compound & space group & system & method & remark & top zone-centre optical mode [cm^-1] \\
\hline
Mg$_2$Ti$_3$ & R-3m & biaxially strained by -0.8% in the (0001) plane & r²SCAN & without LO-TO splitting & 305 \\
Ca2HfVSb4 & P2/m & on the lattice of Ca2HfZrSb4 & MACE-MPA-0 (machine-learned potential) & without LO-TO splitting & 175 \\
NiIrMo$_2$ & I4/mmm & - & PET-OMat-S (machine-learned potential) & without LO-TO splitting & 223 \\
As$_2$SSe$_2$ & R-3m & - & rVV10 & without LO-TO splitting & 247 \\